Calculated properties

r2SCAN predicts that an extra Co atom in porous organosilicate glass (SiCOH) with two methyl groups to three Si (charge 0, mean over cells) (remark: the glass is a bond-switching model) has a Bader charge of cobalt (Co) at the beginning of the diffusion hop of 0.85 e, a net spin moment at the start of migration of 2.3 μB, a d_min(Co–X), X = any atom, migration initial state of 1.54 Å and a strain energy of the glass in the initial state of migration of 5.05 eV.
r2SCAN predicts that Co interstitial migration in titanium silicon carbide (Ti3SiC2) (space group #194) has a QTAIM (Bader) net atomic charge of Co at the saddle point of -1.04 e, a transition-state cobalt magnetic moment of 0.0 μB, a saddle-point relaxation volume of 8.7 Å³, a d_min(Co-Si) at the TS of 2.15 Å and a d_min(Co-Ti) at the TS of 2.35 Å.
r2SCAN on r2SCAN+rVV10 geometries gives a surface Co atom (bonded to 7 Si, and to I of the adsorbate; 0.5 Å below the adsorbate-free surface's top heavy atom; one of 2 alike) beside reacted SiH2I2 (split into SiH2 (on Co and Si) and 2 × I (on Co and Si)) on (111)-oriented CoSi2 with a bare surface ending in the atomic planes Si, Co, Si (0.91 nm⁻² coverage) (remark: other products may be lower) a net Bader charge of the cobalt atom in the ground state of -0.92 e and an atoms-in-molecules (AIM) charge on Co with the core vacancy present and its charge counted of -0.65 e.
r2SCAN predicts that a Co atom occupying a N lattice site in niobium nitride (NbN) (space group #187) has a q_Bader(Co) of -0.79 e, a Co site moment, m(Co) of 0.0 μB, a relaxation volume ΔV_rel of 9.0 Å³, a shortest Co-Nb interatomic distance of 2.32 Å and a shortest Co-N interatomic distance of 2.92 Å.
r2SCAN predicts that an extra Co atom in amorphous HfSiO4 (charge +3, mean over cells' lowest sites) (remark: a learned potential made the glass) has a net atomic charge of Co from Bader analysis of 1.65 e and a total magnetic moment of 4 μB.
r2SCAN on r2SCAN+rVV10 geometries gives a surface Co atom (bonded to 9 Co, and to C of the adsorbate; level with the adsorbate-free surface's top heavy atom; one of 6 alike) beside reacted GaMe3 (split into CH3Ga (on Co) and 2 × CH3 (on Co)) on pristine Co(0001) (1.19 nm⁻² coverage) (remark: other products may be lower) a net Bader charge of the cobalt atom in the ground state of 0.12 e, an atoms-in-molecules (AIM) charge on Co with the core vacancy present and its charge counted of -0.01 e, a ground-state μ_spin(Co) of 1.82 μB and a spin moment on the cobalt atom in the core-hole final state of 0.47 μB.
r2SCAN gives Co diffusion via vacancies in tantalum (Ta) (space group #229) (replacing tantalum, with a tantalum-site vacancy as its partner) a QTAIM (Bader) net atomic charge of Co at the saddle point of -0.58 e, a transition-state cobalt magnetic moment of 1.71 μB, a saddle-point relaxation volume of -12.5 Å³ and a d_min(Co-Ta) at the TS of 2.69 Å.
r2SCAN predicts that Co diffusion via vacancies in rhenium (Re) (space group #194) (replacing rhenium, with a rhenium-site vacancy as its partner) has a QTAIM (Bader) net atomic charge of Co at the saddle point of 0.16 e, a transition-state cobalt magnetic moment of 1.83 μB, a saddle-point relaxation volume of -4.7 Å³ and a d_min(Co-Re) at the TS of 2.50 Å.
r2SCAN gives Co interstitial migration in niobium (Nb) (space group #229) a QTAIM (Bader) net atomic charge of Co at the saddle point of -1.27 e, a transition-state cobalt magnetic moment of 0.0 μB, a saddle-point relaxation volume of 16.8 Å³ and a d_min(Co-Nb) at the TS of 2.20 Å.
r2SCAN on r2SCAN+rVV10 geometries predicts that a Co atom (in C3CoNO4; bonded to 3 C and N) of reacted Co(CO)3(NO) (inserted into a surface Si-Si bond) on Si(100)-(2×1), with one H on each dimer atom (coverage 0.85 per nm²) (remark: other products may be lower; less sure, as electrons probably drifted into a level that the hole pulls down) has an atoms-in-molecules (AIM) charge on Co with the core vacancy present and its charge counted of 0.53 e and a Bader electron gain ΔN of the adsorbate in response to core ionization (overestimates the transferred charge) of 0.44.
r2SCAN predicts that a Co interstitial in molybdenum mononitride (MoN) (space group #62) has a q_Bader(Co) of 0.28 e, a Co site moment, m(Co) of 0.0 μB, a relaxation volume ΔV_rel of 11.5 Å³ and a shortest Co-N interatomic distance of 1.80 Å.
r2SCAN predicts that Co diffusion via vacancies in niobium diboride (NbB2) (space group #191) (replacing niobium, with a niobium-site vacancy as its partner) has a QTAIM charge of Co in the ground-state configuration of 0.27 e, a magnetic moment of Co in the lowest-energy state of 0.0 μB, a ground-state relaxation volume of -6.0 Å³ and a shortest Co–B interatomic distance in the most stable configuration of 2.04 Å.
r2SCAN predicts that cobalt interstitial in amorphous HfO2 (q = 0, cell-to-cell mean) (remark: a learned potential made the glass) has a Bader charge of Co at the transition state of migration of 0.37 e, a N↑ − N↓ at the saddle point of migration of 1 μB, a Co nearest-neighbor distance at the top of the migration barrier of 1.93 Å and a strain energy of the glass at the transition state of migration of 1.05 eV.
r2SCAN predicts that substitutional Co solute on the Ru site at a coherent (10-12) twin boundary in ruthenium (Ru) (space group #194) has a q_Bader(Co), tighter site in the fault plane of 0.17 e, a dNN(Co), tighter site in the fault plane of 2.493 Å, a Bader charge of Co far from the fault of 0.20 e, a shortest interatomic distance to Co at a site far from the fault of 2.621 Å and a V_rel (far from the fault) of -2.3 Å³.
r2SCAN predicts that one Co atom dissolved in the fluorosilicate dielectric (SiOF) with 7% F (q = 0, cell-to-cell mean) (remark: the glass is a bond-switching model) has a Bader charge of cobalt (Co) at the beginning of the diffusion hop of 0.81 e, a net spin moment at the start of migration of 2.3 μB, a d_min(Co–X), X = any atom, migration initial state of 1.81 Å and a strain energy of the glass in the initial state of migration of 6.02 eV.
r2SCAN predicts that a Co atom occupying a C lattice site in Ti2AlC (space group #194) has a q_Bader(Co) of -1.66 e, a Co site moment, m(Co) of 0.39 μB, a relaxation volume ΔV_rel of 12.2 Å³ and a shortest Co-Ti interatomic distance of 2.24 Å.
r2SCAN predicts that an extra Co atom in organosilicate glass (SiCOH) with one methyl group to each Si (charge 0, mean over cells) (remark: the glass is a bond-switching model) has a Bader charge of cobalt (Co) at the beginning of the diffusion hop of 0.84 e, a net spin moment at the start of migration of 2.3 μB, a d_min(Co–X), X = any atom, migration initial state of 1.54 Å and a strain energy of the glass in the initial state of migration of 5.00 eV.
r2SCAN gives Co interstitial migration in tantalum carbide (TaC) (space group #225) a QTAIM charge of Co in the ground-state configuration of 0.04 e, a magnetic moment of Co in the lowest-energy state of 0.0 μB, a ground-state relaxation volume of 14.8 Å³, a shortest Co–C interatomic distance in the most stable configuration of 1.94 Å and a shortest Co–Ta interatomic distance in the most stable configuration of 2.26 Å.
r2SCAN predicts that Co diffusion via vacancies in Nb4N3 (space group #139) (replacing niobium, with a niobium-site vacancy as its partner) has a QTAIM charge of Co in the ground-state configuration of 0.37 e, a magnetic moment of Co in the lowest-energy state of 1.96 μB, a ground-state relaxation volume of -5.5 Å³, a shortest Co–N interatomic distance in the most stable configuration of 2.23 Å and a shortest Co–Nb interatomic distance in the most stable configuration of 2.83 Å.
r2SCAN gives Co diffusion via vacancies in RuTi (space group #221) (replacing ruthenium, with a ruthenium-site vacancy as its partner) a QTAIM charge of Co in the ground-state configuration of -1.18 e, a magnetic moment of Co in the lowest-energy state of 1.20 μB, a ground-state relaxation volume of -5.8 Å³, a shortest Co–Ti interatomic distance in the most stable configuration of 2.62 Å and a shortest Co–Ru interatomic distance in the most stable configuration of 3.02 Å.
r2SCAN predicts that interstitial Co in NbC (space group Fm-3m) has a q_Bader(Co) of 0.13 e, a Co site moment, m(Co) of 0.0 μB, a relaxation volume ΔV_rel of 14.2 Å³, a shortest Co-C interatomic distance of 1.93 Å and a shortest Co-Nb interatomic distance of 2.27 Å.
r2SCAN predicts that substitutional Co solute on the Rh site at a coherent (111) twin boundary in rhodium (Rh) (space group #225) has a QTAIM charge of Co in the site adjacent to the fault plane of 0.48 e, a nearest-neighbour distance of Co at the site closest to the fault plane of 2.662 Å, a Bader charge of Co far from the fault of 0.49 e, a shortest interatomic distance to Co at a site far from the fault of 2.666 Å and a V_rel (far from the fault) of -1.9 Å³.
r2SCAN predicts that Co diffusion via vacancies in Ti2CN (space group #141) (ordered alloy, substitutional on the Ti site, paired with a Ti vacancy) has a QTAIM (Bader) net atomic charge of Co at the saddle point of 0.74 e, a transition-state cobalt magnetic moment of 1.66 μB, a saddle-point relaxation volume of 3.8 Å³, a d_min(Co-C) at the TS of 1.98 Å, a d_min(Co-N) at the TS of 1.99 Å and a d_min(Co-Ti) at the TS of 2.51 Å.
r2SCAN on r2SCAN+rVV10 geometries gives a Co atom (bonded to 3 C and N, and to Si and Ni of the surface) of intact adsorbed Co(CO)3(NO) on bare NiSi(010), in the setting Pnma, whose b is the shortest axis (coverage 0.89 per nm²) (remark: the thin slab distorts; the surface is metastable, as it has a lower form; partly dissociated, with a bond stretched by over 18%; a bond of the surface opens) a net Bader charge of the cobalt atom in the ground state of 0.52 e, an atoms-in-molecules (AIM) charge on Co with the core vacancy present and its charge counted of 0.37 e and a Bader electron gain ΔN of the adsorbate in response to core ionization (overestimates the transferred charge) of 0.94.